Q: What does r2SCAN on r2SCAN+rVV10 geometries give for a surface O atom (bonded to Si, and to C of the adsorbate; 0.1 Å above the adsorbate-free surface's top heavy atom) beside reacted CO2 (inserted into a surface Si-O bond) on dried amorphous SiO<sub>2</sub> substrate with exposed, strained silicon sites and 1.4 × 10¹⁴ free OH groups per cm² (0.69 nm⁻² coverage) (remark: one small patch, and a learned potential made the glass; the surface is metastable, as it has a lower form; other products may be lower)?
A: The Bader charge of O (ground state) is -1.37 e and the Bader charge of O (with the core hole, counting its charge) is -0.77 e.

Task: estimate the r2SCAN meta-GGA result for the point defect Ba<sub>Hf</sub> in monoclinic hafnium oxide (P2<sub>1</sub>/c) (charge -2, atom: O with 2 Hf at 1.94 to 2.04 Å and 1 Ba at 2.40 Å, 2.4 Å from the defect).
Answer: Bader charge of O (ground state) -1.27 e and change in the Bader charge of O (from the perfect crystal) 0.02 e